We ran HSE06 on CuAl₂Co (No. 123) (remark: doubtful) and found that its highest zone-centre vibration of the computed cell is 395.7 cm⁻¹.

We ran PET-OMat-S (machine-learned potential) on CuNiLa₂Ge₂ (No. 187) and found that its elastic constant C44 is 32.89 GPa, its Poisson's ratio (Hill average) is 0.342, its longitudinal speed of sound in a polycrystal is 4.030 km/s, its transverse speed of sound in a polycrystal is 1.975 km/s and its elastic Debye temperature is 236.6 K.